First-principles data

formula	symmetry	case	functional	remark	kink relaxation energy (unrelaxed minus relaxed) [meV]
RuAl	Pm-3m	kink in the step along [1-11] on the (110) surface, unreconstructed, from the vicinal (6 5 -2) surface with kinks 8.6 Å apart and terraces 8.0 Å wide, the sort of kink that has 0.5 more Al atoms than the crystal and its terraces would have	PBEsol	may include a rearrangement that the flat terrace's cell can't make	-43